Computed values

[HSE06] cubic Fe3Al (triiron aluminide) [Fm-3m]: calculated band gap = 0.00 eV; vs lab value: band gap 0 eV (metallic, no gap)
[HSE06] cubic Pt6CuSb [Fm-3m]: Poisson's ratio ν_H in the Hill approximation = 0.386, longitudinal wave velocity of the polycrystalline aggregate = 4.092 km/s, speed of sound (shear waves, polycrystal) = 1.766 km/s, Debye temperature from elastic wave velocities = 238.9 K
[r2SCAN] hexagonal Ca3Sr3As4P2 [P-62m]: volume per atom = 27.9 Å3/atom
[MS-PBEl] tetragonal BeCu2SiSe4 [I-42m] (remark: doubtful: it includes the strain energy of another functional's geometry): formation energy from the elements = -0.35 eV/atom
[PET-MAD-S 1.6 (machine-learned potential)] famatinite (Cu3SbS4), (100)-plane biaxial strain: +2.4%, cell clamped out of plane: lowest optical-branch frequency at the BZ center (negative for an imaginary mode) = 75.89 cm⁻¹
[PBEsol+DMFT] tetragonal CoPt4Ni [P4/mmm], +2.25% [100] uniaxial strain, lateral dimensions fixed: largest long-lived d-shell local moment in the paramagnetic state = 1.415 Bohr magnetons, largest instantaneous d-shell magnetic moment = 1.842 Bohr magnetons, m*/m_band = 2.199
[LDA] Na2PbHgCl6 [R3], -1.5% uniaxial strain along [1-100]: volume per atom = 24.4 Å3/atom
[r²SCAN0] monoclinic Li2YAlSe2S2 [C2]: calculated minimum direct energy gap = 4.907 eV
[HSE06] cubic RhPb2 [Fm-3m] (remark: doubtful): density of states within about 0.4 eV of the Fermi energy = 0.455 states/eV per atom
[r2SCAN] tetragonal Zr2MoAu [P4/mmm], +0.75% [100]/[001] shear strain: mean nearest-neighbour distance = 2.887 Å, shortest Zr–X distance (X in the first shell) = 2.858 Å, maximum first-shell Zr–neighbour separation r_max = 3.481 Å
[PBEsol] monoclinic MgCd2SeSTe [Cm], biaxial ε_∥ = +3%, (001) plane (remark: without LO-TO splitting): top zone-centre optical mode = 313 cm⁻¹
[r2SCAN] rhombohedral Sc2InAl2N5 [R-3m], biaxial ε_∥ = -1.2%, (0001) plane: lowest optical-branch frequency at the BZ center (negative for an imaginary mode) = 105.0 cm⁻¹, direction-averaged lattice contribution to the thermal conductivity at 300 K = 13.49 W/m·K, 300 K lattice thermal conductivity (LTC) transverse to the c axis = 16.46 W/m·K, κ_ph ∥ c at 300 K = 7.546 W/m·K, directionally averaged lattice thermal conductivity at 300 K without isotope scattering = 13.50 W/m·K
[r2SCAN] tetragonal Cs2KZrOH5 [I4mm] (remark: without LO-TO splitting): top zone-centre optical mode = 1460 cm⁻¹
[HSE06] triclinic Ag2InGaSeTe3 [P1], under 6 GPa (remark: doubtful: this method may have relaxed the cell to another structure than the given one): calculated minimum direct energy gap = 1.412 eV
[PET-OMAD-S (machine-learned potential)] RbKMgH4 [I4mm]: polycrystalline shear modulus in the Voigt-Reuss-Hill approximation = 15.60 GPa, polycrystalline Young's modulus (Hill) = 37.26 GPa, c11 = 54.90 GPa, c12 = 7.56 GPa, c13 = 7.58 GPa, c33 = 32.59 GPa
[r2SCAN] tetragonal CrNi4 [I4/m]: a = 5.521 Å, length of lattice vector c = 3.440 Å, volumetric mass density = 9.082 g/cm3, mean nearest-neighbour distance = 2.438 Å, average nearest-neighbor distance around Cr (CN = 12) = 2.452 Å
[r2SCAN] tetragonal Al5P2As2Sb [I-4m2]: c33 = 114.6 GPa, c44 = 55.82 GPa, Poisson's ratio ν_H in the Hill approximation = 0.258, empirical Vickers hardness estimate = 6.670 GPa, longitudinal wave velocity of the polycrystalline aggregate = 6.342 km/s, speed of sound (shear waves, polycrystal) = 3.620 km/s
[MACE-MPA-0 (machine-learned potential)] Mg2ScTaO6 [R3], +1.5% biaxial strain in the (0001) plane, other dimensions held: total energy per atom referenced to zero strain = 6.073 meV per atom, average in-plane stress (tensile positive) = 5.547 GPa
[r2SCAN] tetragonal NiCu4 [I4/m]: density of states within about 0.4 eV of the Fermi energy = 0.505 states/eV per atom, highest Γ-point phonon frequency of the simulation cell = 268.0 cm⁻¹
[PBEsol] cubic TiPdCoGa [F-43m]: volume per atom = 13.4 Å3/atom
[r2SCAN] tetragonal ordered MgS0.2Se0.8 [I4/mmm]: formation energy from the elements = -1.50 eV/atom
[r2SCAN] tetragonal Ca10CuAg [I4/mmm], biaxial ε_∥ = -2.4%, (110) plane: lattice strain Δd/d_0 of the (110) planes = 1.420 %
[LAK] Mg3Cd2ZnSe6 [P-4m2]: calculated band gap = 2.52 eV
[PBEsol] tetragonal Ir2PtNiAl2 [P4mm] (remark: without LO-TO splitting): top zone-centre optical mode = 390 cm⁻¹